Simulation summary

* reaction SiH2Cl2* → SiH2Cl* + Cl* on Si-terminated CoSi2(111) precovered with 2.7 Me-amd per nm², 1.49 nm² cell, Me-amd: N,N'-dimethylacetamidinate: harmonic transition-state theory on rev-vdW-DF2 (remark: this method missed its lab check on clean surfaces' barriers; the layer has a lower arrangement that the search missed; the barrier may be too low, as DFT didn't follow the whole path; any barrier to entering the layer is left out) common logarithm of the reaction probability per surface collision from the gas phase at 300 °C, layer blocking not included -0.1
* CH₃CH₂OH* dissociation to CH₃CHOH* and H* on the Rh(111) surface with 1.9 preadsorbed EtCp ligands per nm², 1.57 nm² cell: harmonic transition-state theory on r²SCAN+rVV10//rev-vdW-DF2 (remark: the same calculation in rev-vdW-DF2 missed its lab check on clean surfaces' barriers; any barrier to entering the layer is left out; the slab's lower magnetic state isn't used) common logarithm of the reaction probability per surface collision from the gas phase at 300 °C, layer blocking not included -2.7
* SiH₄* → SiH₃* + H* on I-precovered, Si-terminated NbSi₂(10-12) (5.2 I/nm²), 1.53 nm² cell: harmonic transition-state theory on optB88-vdW//rev-vdW-DF2 (remark: the same calculation in rev-vdW-DF2 missed its lab check on clean surfaces' barriers; the surface itself rearranges; the layer rearranges into a higher form than its reference, and a lower one may exist) common logarithm of the reaction probability per surface collision from the gas phase at 300 °C, layer blocking not included -2.8
* elementary step Ru(CH₂CHCHCH₂)(CO)₃* → Ru(CH₂CHCHCH)(CO)₃* + H* on O-covered Ru(0001) with 10.1 preadsorbed O atoms per nm², 1.59 nm² cell: harmonic transition-state theory on rev-vdW-DF2 (remark: this method missed its lab check on clean surfaces' barriers; may be too fast, as any rise to the separated fragments isn't counted) common logarithm of the reaction probability per surface collision from the gas phase at 300 °C, layer blocking not included -1.8